crystal & space group & system & functional & remark & result \\
\hline
Ga2Ca2O5 & Ima2 & Hf_Ga (4-fold site), 1 out of 8 & GGA-PBEsol & - & substitution energy -1.50 eV \\
Ni4Co2FeMn & P-4m2 & Li_Mn, 1 out of 4 & r²SCAN & - & density of states within about 0.4 eV of the Fermi level 0.666 states/eV per atom; spin polarisation near the Fermi level -54.00 %; net spin moment of the cell 46.76 μB; largest spin moment on one atom 3.576 μB \\
InY2LaO & P4/mmm & neutral O_i, relative to the pure elements, supercell of 30 atoms & r2SCAN+rVV10 & - & defect formation energy -4.72 eV \\
GaCu7Si2 & I4/mmm & Pb_Ga, 1 out of 5 & vdW-DF2 & - & density of states within about 0.4 eV of the Fermi level 0.302 states/eV per atom \\
Al4Fe8U & C2/m & neutral V_Fe (site 1 of 2), relative to the pure elements, supercell of 26 atoms & LDA & doubtful: it includes the strain energy of another functional's geometry & defect formation energy 1.95 eV \\
Cu3AuBa2As4 & C222 & Zn_As (site 1 of 3), 1 out of 12 & r²SCAN & - & lattice constant a 6.349 Å; lattice constant b 6.332 Å; lattice constant c 10.29 Å; mean distance from the doped site to its 4 nearest neighbours 2.597 Å; change in volume per atom -0.121 % \\
Co7Ti5(10-10) slab & P-3m1 & 8.2 Å thick film & MACE-MPA-0 (machine-learned potential) & - & surface energy 2.29 J/m2 \\
Al2Mn2YC & P4/mmm & neutral V_Al, 24-atom supercell & r²SCAN & - & density of states within about 0.4 eV of the Fermi level 0.509 states/eV per atom; spin polarisation near the Fermi level -16.30 %; net spin moment of the cell 12.46 μB; largest spin moment on one atom 1.993 μB \\
CdSiPAs & Cc & Tl_Cd, 1 out of 8 & r²SCAN & - & lattice constant a 8.269 Å; lattice constant b 8.297 Å; lattice constant c 6.683 Å; mean distance from the doped site to its 4 nearest neighbours 2.731 Å; change in volume per atom 1.143 % \\
ZnPt9Sc2 & P4/mmm & neutral V_Pt (site 4 of 4), relative to the pure elements, supercell of 24 atoms & GGA-PBEsol & - & defect formation energy 1.70 eV \\
Al2Na2SSe3 & C2 & neutral V_Se (site 2 of 2), 48-atom supercell & MN15 & - & calculated widest gap near the Fermi level 4.539 eV; calculated gap between filled and empty levels 4.539 eV \\
PdRh3Sr2Ge4 & P-4m2 & neutral H_i, relative to the pure elements, supercell of 30 atoms & PET-OMAD-S (machine-learned potential) & - & defect formation energy 0.11 eV \\
Sn4Co3 & R-3m & - & LDA & doubtful: it includes the strain energy of another functional's geometry & energy of formation -0.11 eV/atom \\
V5Ru2 & C2/m & (100) surface, 4.6 Å film & GGA-PBEsol & - & surface energy 3.45 J/m2 \\
SnPb7Se8 & P-1 & - & GW (G0W0 from r2SCAN) & - & calculated widest gap near the Fermi level 0.527 eV; calculated gap between filled and empty levels 0.527 eV \\
IrRuSrO6 & P312 & neutral Sr_i, 27-atom supercell & rev-vdW-DF2 & - & net spin moment of the cell 4.945 μB; largest spin moment on one atom 1.117 μB \\
Sn2TaSSe5 & Cm & 2D sheet, 2 layers thick & HSE06+D3(BJ) & - & calculated band gap 0.00 eV \\
GaInScN3 & C2 & neutral V_N (site 3 of 3), relative to the pure elements, supercell of 36 atoms & r²SCAN & - & defect formation energy 3.03 eV \\
Sn4Co & P4/nbm & - & SevenNet-0 (machine-learned potential) & - & volume 23.2 Å³/atom \\
antimony(III) sulfide (Sb2S3) & P-1 & 2D sheet, 1L nanosheet & rVV10 & - & cleavage energy 0.36 J/m2 \\
AlTi5Sb2 & I4/mcm & - & GGA-PBEsol & - & bulk modulus 127 GPa \\
ordered BeSe0.5Te0.5 & P-4m2 & neutral Be_i, 32-atom supercell & GGA-PBEsol & doubtful & net spin moment of the cell 0.143 μB; largest spin moment on one atom 0.036 μB \\
MgCs2I4(100) slab & I4/mmm & 5.8 Å thick film & r²SCAN & - & surface energy 0.10 J/m2 \\
Zr5HfN3 & Cmmm & neutral V_Zr (site 3 of 4), relative to the pure elements, supercell of 36 atoms & PET-MAD-S 1.6 (machine-learned potential) & - & defect formation energy 3.50 eV \\
SrPtO3 & Cmcm & neutral H interstitial, 30-atom cell, from the pure elements & LDA & doubtful: it includes the strain energy of another functional's geometry & defect formation energy 0.09 eV \\
monoclinic AlNbO4 & C2/m & Au substituting for Nb, 1 in 6 & AM05 & doubtful: it includes the strain energy of another functional's geometry & substitution energy 12.12 eV \\
Cu9NiPt2(0001) slab & P-3m1 & 18.8 Å thick film & GGA-PBEsol & - & work function 5.11 eV \\
V3Ti5C2N2 & Cm & B_C (next to 3 Ti and 3 V), 1 out of 4 & GGA-PBEsol & - & substitution energy 1.05 eV \\
trimanganese dinitride (Mn3N2) & R-3c & (0001) face, 9.1 Å thick film & r²SCAN & - & surface energy 1.14 J/m2 \\
TiW5PtAl & Pmm2 & - & r²SCAN & - & energy of formation -0.13 eV/atom \\
ordered SiS0.5Se1.5 & Cm & - & HSE06+D3(BJ) & - & calculated widest gap near the Fermi level 2.739 eV; calculated gap between filled and empty levels 2.739 eV \\
Sn2FeSrBa2O9 & P3m1 & - & MACE-MPA-0 (machine-learned potential) & - & shear modulus (Hill average) 63.24 GPa; Young's modulus (Hill average) 161.9 GPa; highest zone-centre vibration of the computed cell 670.2 cm⁻¹; Poisson's ratio (Hill average) 0.280; longitudinal speed of sound in a polycrystal 5.718 km/s; transverse speed of sound in a polycrystal 3.159 km/s \\